Calculated properties

Ge1 O6 Si2 in #5 by PBE+D3(BJ) (remark: doubtful: it includes the strain energy of another functional's geometry) → energy of mixing from SiO2 and GeO2 in the P3221 structure 9.458 meV/atom